Simulation summary

formula	symmetry	case	method	remark	result
initially bare rutile TiO2(110), after adsorbing 7.8 HCl per nm²	-	removal of one surface atom as TiCl4(g), 1.15 nm² cell	RPBE//r²SCAN+rVV10	not checked against measurements; a rebuilt layer, which a real surface needn't reach; an upper bound; sensitive to the slab's thickness	energy required for removal at the least strongly held site found, any ligands being taken from the surface -1.68 eV
CH2CHCH2 overlayer on NiSi(010) (mixed Ni/Si termination, b < a < c)	-	1.16 nm² cell	optB88-vdW//rev-vdW-DF2	not checked against measurements	average formation energy per adsorbed species at 0.9 per square nanometre, relative to CH4 and H2 in the gas phase 1.62 eV; average formation energy per adsorbed species at 2.6 per square nanometre, relative to CH4 and H2 in the gas phase 1.71 eV; average formation energy per adsorbed species at 3.5 per square nanometre, relative to CH4 and H2 in the gas phase 1.88 eV; average formation energy per adsorbed species at 4.3 per square nanometre, relative to CH4 and H2 in the gas phase 2.04 eV; average formation energy per adsorbed species at 5.2 per square nanometre, relative to CH4 and H2 in the gas phase 2.32 eV; average formation energy per adsorbed species at 6.9 per square nanometre, relative to CH4 and H2 in the gas phase 2.85 eV
gas-phase electron-impact dissociative ionization e + Ru(OAc)3 → Ru(OAc)2⁺ + OAc + 2e	-	-	r²SCAN-D4//ωB97X-D3(BJ)	not checked against measurements	thermodynamic threshold energy at 0 K 10.89 eV
amorphous In-Ga-Zn-O (In:Ga:Zn = 1:3:2)	-	O atom (neighbours Zn at 1.95 Å (which has 4 O), Zn at 2.04 Å (4 O), In at 2.10 Å (5 O), In at 2.14 Å (6 O)), defect-free, quenched sample 2, 1 eV broadening, energy scale calibrated to ZnO's measured peak	r²SCAN with a full core hole	not checked against measurements; a learned potential made the glass	O K-edge σ_abs at peak 1 of 4 0.96 Mb; maximum cross-section σ_max of O K-edge absorption peak 2 of 4 0.89 Mb; O K-edge XANES peak cross-section (peak 3 of 4) 0.71 Mb; cross section at the 4th of 4 maxima in the O K-edge XANES 0.39 Mb
a single Zr adatom on Co(0001)	-	-	transition-state theory on r²SCAN+rVV10 with RPBE's prefactor	this method missed its lab check on barriers; only a scale, as the barrier is under 3 kT	single-path hopping rate in the most favourable direction at 400 °C 1.6e+11 s⁻¹
dissociative electron attachment to gas-phase SiH2(NiPr2) forming NiPr2⁻ and SiH2	-	-	PBE0-D3(BJ)//ωB97X-D3(BJ)	not checked against measurements	thermodynamic threshold energy at 0 K 2.38 eV
bare α-quartz SiO2(0001), closed by siloxane bridges	-	recoil ejection of Si from the surface, kick along the outward normal to the Si atom, which has 4 Si-O bonds to the surface and lies 0.63 Å below the highest atom, 1.44 nm² cell at 0 K, one trajectory after a recoil of 26.31 eV	r²SCAN molecular dynamics	-	potential energy gain after 4.09 fs 2.95 eV; potential energy gain after 8.5 fs 5.46 eV; potential energy gain after 12.36 fs 7.53 eV; potential energy gain after 17.46 fs 11.51 eV; potential energy gain after 23.36 fs 14.53 eV; potential energy gain after 29.18 fs 17.00 eV
amorphous indium zinc oxide with an atomic In:Zn ratio of 2:1	-	O atom (bonded to 4 In; 3.51 Å from the defect) at interstitial H (charge +1; as a hydroxyl; nearest metals Zn at 2.4 Å, Zn at 2.5 Å, In at 2.6 Å, In at 2.7 Å and In at 2.9 Å)	DFT (r2SCAN)	not checked against measurements; a learned potential made the glass; without the cell's charged background, about 0.2 eV higher per unit of positive charge; with the core hole its sign may differ	initial-state oxygen 1s core-electron binding energy minus its mean value in the film without defects 0.84 eV; initial-state O 1s core-level binding energy shift relative to the same atom in the defect-free structure 0.10 eV
gaseous GeH2(iBu)⁻	-	singlet, anion of: dihydrido(isobutyl)germanium	ωB97X-D3(BJ)	-	Hirshfeld charge q(Ge) -0.31 e; Hirshfeld atomic charge of each terminal H bound to the Ge centre -0.16 e; Hirshfeld charge on the isobutyl ligand -0.37 e
the gas-phase dissociative electron attachment e⁻ + Mn(allyl) → Mn + allyl⁻	-	-	B2GP-PLYP-D3(BJ)//ωB97X-D3(BJ)	not checked against measurements	thermodynamic threshold energy at 0 K 0.49 eV
Si(100)-(2×1), with one OH and one H on each dimer, and every OH on the same side of the row	-	surface Si atom (bonded to O and 2 Si, and to O of the adsorbate; 1.4 Å below the adsorbate-free surface's top heavy atom) beside reacted EtCOOH (inserted into a surface Si-Si bond), coverage 0.85 per nm²	HSE06 ΔSCF on r²SCAN+rVV10 geometries	other products may be lower	Si 2p3/2 XPS binding energy referred to the vacuum level of the surface before adsorption and calibrated to a single measured peak 105.37 eV; XPS chemical shift of Si 2p3/2 from the substrate component 1.69 eV
amorphous In-Ga-Zn oxide (In:Ga:Zn = 5:1:3)	-	H atom (neighbours In at 1.85 Å (which has 4 O), In at 2.17 Å (5 O); nearest O at 2.79 and 2.86 Å) at an O vacancy holding one H (charge +1; as H on metal; the missing O was bonded to 3 In and 1 Zn; nearest metals In at 1.9 Å, In at 2.5 Å, In at 2.5 Å, Zn at 2.6 Å and In at 3.3 Å)	LAK on r²SCAN geometries	such values missed their lab check, which had only other elements; a learned potential made the glass; includes a lasting rearrangement of the glass	²H NMR quadrupolar coupling parameter C_Q 0.057 MHz; EFG tensor asymmetry 0.03
β-Ga2O3(010) prehydroxylated to 5.8 terminal and 5.8 bridging OH per nm² and then modified by exchanging 8.7 OH per nm² for Cl	-	reaction OH(surface) + HCl(g) → Cl(surface) + H2O(g), 1.37 nm² cell	rev-vdW-DF2//r²SCAN+rVV10	not checked against measurements; a rebuilt layer, which a real surface needn't reach	average reaction energy from zero to this coverage -0.14 eV; coverage-averaged reaction energy, 5.8 nm⁻² → this coverage 0.26 eV
isolated Au adatom on single-layer MoS2	-	-	transition-state theory on rev-vdW-DF2	the same calculation in r2SCAN+rVV10 missed its lab check on barriers; the prefactor is assumed, and may be tenfold off; only a scale, as the barrier is under 3 kT	single-path hopping rate in the most favourable direction at 25 °C 1e+12 s⁻¹; single-path hopping rate in the most favourable direction at 100 °C 1.8e+12 s⁻¹; single-path hopping rate in the most favourable direction at 250 °C 3.8e+12 s⁻¹; single-path hopping rate in the most favourable direction at 400 °C 6.2e+12 s⁻¹
zinc-blende GeSi	F-43m	interstitial Pd, with the pure elements as reservoirs	r²SCAN with HSE06 band edges	a lower state may be missing; not checked against measurements	formation energy with the Fermi level at midgap 0.95 eV; thermodynamically stable charge state at EF = E_VBM + Eg/2 0.00 e
NH2/NH-terminated amorphous Si3N4 (4.3 NH2/nm², 4.3 NH/nm²)	-	reaction [C5HF6O2]* + Ru(EtCp)2 → EtCp* + [C5HF6O2]Ru(EtCp) (Ru(EtCp)2 = bis(ethylcyclopentadienyl)ruthenium) at a full inhibitor layer of hexafluoroacetylacetone (enol) (bound by Hhfac + NH2* → C5HO2F6* + NH3; 1.7 per nm²), 1.16 nm² cell, gas at 10 Pa	transition-state theory on rev-vdW-DF2//r²SCAN+rVV10	not checked against measurements; from a constrained structure, not a true saddle; its edge-sharing tetrahedra may be unusually reactive; one patch of a glass that a learned potential made; the slab has a lower form; with estimated vibrations	common logarithm of the forward reaction rate coefficient (per second, from the adsorbed state) at 250 °C -35.5
SiH3OH(a) → SiH3(a) + OH(a) at the Si-terminated Mo3Si(110) surface	-	-	harmonic transition-state theory on rev-vdW-DF2	this method missed its lab check on barriers	log10(kf/s⁻¹) at 200 °C 9.5; log10(kf/s⁻¹) at 300 °C 10.0; log10(kf/s⁻¹) at 400 °C 10.4; log10 of the site-normalized backward rate constant in s⁻¹ at unit coverages, 300 °C 11.1; log10 of the reactive sticking coefficient at 300 °C 0.0
substrate-free ZrO2 film with a thickness of 8 cation layers, cut parallel to the (101) plane of the polar Pca21 crystal	-	polar axis c, 1×2 cell, with 3 × (OH⁻ added on the positive face and H⁺ added on the negative face) per 74 Å² cell	r²SCAN+rVV10	not checked against measurements	total energy of the corresponding bulk phase relative to the bulk m-phase (P21/c) 34.8 meV per cation
one Hf atom on free-standing monolayer 1T-ZrS2 with one S vacancy in the upper face	-	where it lands from above	r²SCAN+rVV10	this method missed its lab check	atom height above the monolayer mid-plane 2.26 Å
zirconium nitride (ZrN)	Fm-3m	suspended (111)-oriented film, 0.4 nm in thickness,, 3 atomic layers, both faces Zr-terminated	DFT (r2SCAN)	magnetic here, unlike the bulk, perhaps spuriously	highest atom-resolved magnetic moment 0.23 Bohr magnetons; minimum local magnetic moment (negative if antiparallel to the largest) 0.00 Bohr magnetons; signed sum of atomic magnetic moments in the 3-atom cell 0.46 Bohr magnetons
vitreous Ta2O5	-	reaction Ta-O + H2O → Ta-OH + H-O of one molecule with one Ta-O bond, at one 1.92 Å bond picked for a low product, with the attacked Ta bonded to 6 O, and the leaving O to 2 Ta at an angle of 143° to the bond, in the product	r²SCAN+rVV10	a learned potential made the glass; other bonds change too; the attacked bond doesn't fully break	atoms-in-molecules (AIM) charge on the Ta undergoing attack 3.03 e; Bader charge q(O) of the leaving atom -1.29 e; Bader charge of the oxygen from the molecule -1.30 e; QTAIM charge of the transferred H atom 0.64 e
β-Ga2O3 (C2/m) with Br on 5.56% of the O sites (3.2×10²¹ cm⁻³)	-	periodic array of neutral dopants, site beside 3 Ga (1 of them tetrahedral), at the undoped r2SCAN lattice, no spin-orbit coupling	LAK on r²SCAN geometries	not checked against measurements; forms that distort the whole host were lower	doping-induced shift of the lowest sublevel of the split valence band edge -0.346 eV; spectral weight of the lowest sublevel of the split valence band edge 15 %; energy of the second-lowest VBM-derived level in the doped crystal relative to the undoped VBM 0.231 eV; spectral weight (SW) of the second lowest of the levels split from the top of the valence band 65 %
HfO2:Nd (Pca2₁, 6.25% cation-site substitution, 1.56% of O sites vacant for charge balance)	-	(111) film at +2% biaxial strain, one quasi-random Hf30Nd2O63 cell	HSE06 on r²SCAN+rVV10 geometries	not checked against measurements; 4f levels left out	computed electronic band gap (counting any defect levels) 5.02 eV
polar orthorhombic (Pca21) ZrO2 with Sn on 3.12% of the cation sites and uncompensated vacancies on 1.56% of the O sites	-	stress-free, one quasi-random Zr31SnO63 cell, uniform polarization reversal through the tetragonal structure	r²SCAN+rVV10	-	mean anion displacement relative to the cations 0.521 Å; Z* of an anion averaged over its travel -2.01 e
bare Cu(111) surface	-	dichlorobis(cyclopentadienyl)hafnium adsorbed on a full inhibitor layer of acetic acid (bound by AcOH → C2H3O2* + ½ H2; 6.7 per nm²), less one molecule per cell,, 1.48 nm² cell, gas at 10 Pa	transition-state theory on rev-vdW-DF2//r²SCAN+rVV10	not checked against measurements; the inhibitors move aside, over an unknown barrier; with estimated vibrations	log10 of the equilibrium site occupancy (fraction of sites) by the intact molecule at 250 °C, neglecting reactions -10.2
SrNiGe	Pnma	r2SCAN structure, axes b < a < c	r²SCAN with spin–orbit coupling	-	Sharvin conductance per unit area through the (111) plane 0.299 ×10¹⁵ S/m²
low-k organosilicate glass (SiCOH) with a 2:3 CH3:Si ratio (Si27C18O45H54 supercell)	-	reaction Si-O + HF → Si-F + H-O of one molecule with one Si-O bond, at one 1.64 Å bond picked for a low transition state, with the attacked Si bonded to 3 O and 1 C, and the leaving O to 2 Si at an angle of 127° to the bond	PBE0-D3(BJ) on r²SCAN+rVV10 geometries	barely checked against measurements; the glass is a bond-switching model; probably about 0.2 eV too low, to judge by coupled cluster on molecules	ETS (vs. free gas + empty glass) 0.73 eV; reaction barrier measured from the molecule's most stable state beside the bond 1.11 eV
oxygen interstitial close to the amorphous SiO2/amorphous InGaZnO4 interface	-	0.4 Å into the amorphous InGaZnO4 from interface 2, bonded to 1 O + 1 Si at charge +1, bonded to 1 Si + 1 Zn at charge -2, Fermi level at the VBM of amorphous InGaZnO4, against O2 molecules	hybrid DFT (HSE06)	one site in one model; not checked against measurements	formation energy for a defect charge of +1 0.44 eV
NaCl-type AlN with 8.33% Zn and 4.17% V substitution on the cation sublattice	-	stress-free, one quasi-random Al42Zn4V2N48 cell	DFT (LDA)	not checked against measurements	a lattice parameter 4.041 Å
MoCl4 + N2H4 → Mo(NH2NH)Cl3 + HCl (gas-phase protonolysis)	-	-	ωB97M-V//ωB97X-D3(BJ)	this method missed its lab check on transition metals' reaction enthalpies	ΔH_rxn at 298 K -15.6 kJ/mol; reaction free energy ΔG at 100 °C and 1 bar -13.4 kJ/mol; reaction free energy ΔG at 200 °C and 1 bar -13.3 kJ/mol; reaction free energy ΔG at 300 °C and 1 bar -13.5 kJ/mol; reaction free energy ΔG at 400 °C and 1 bar -14.0 kJ/mol
reaction Co(tmeda)Cl2* + SiCl3* → Co(tmeda)Cl* + SiCl4* on Si-terminated CoSi2(111)	-	tmeda: tetramethylethylenediamine	harmonic transition-state theory on r²SCAN+rVV10//rev-vdW-DF2	the same calculation in rev-vdW-DF2 missed its lab check on barriers; close to its periodic image, so may depend on the cell's size; further bonds break past the saddle	log10 of the site-normalized forward rate constant in s⁻¹ at unit coverages, 200 °C 5.6; log10 of the site-normalized forward rate constant in s⁻¹ at unit coverages, 300 °C 6.7; log10 of the site-normalized forward rate constant in s⁻¹ at unit coverages, 400 °C 7.5; log10 of the site-normalized backward rate constant in s⁻¹ at unit coverages, 300 °C 13.1
amorphous In-Ga-Zn oxide (In:Ga:Zn = 1:3:6)	-	Zn atom (neighbours O at 1.98, 2.00, 2.03 and 2.10 Å; nearest metal Ga at 3.19 Å; 2.49 Å from the defect) at interstitial H (charge 0; as H on metal; nearest metals Zn at 1.7 Å, In at 2.3 Å, Zn at 2.5 Å, Ga at 2.6 Å and Ga at 3.2 Å)	DFT (r2SCAN)	a learned potential made the glass; the structure isn't a minimum in HSE06; the isotropic part lacks core polarization; this form is never the stable one in HSE06	⁶⁷Zn Fermi contact coupling constant -7.5 MHz; zinc-67 principal hyperfine parameter A of smallest magnitude -7.0 MHz; intermediate-magnitude principal value of the ⁶⁷Zn hyperfine tensor -7.6 MHz; principal value of A(⁶⁷Zn) with the largest magnitude -7.8 MHz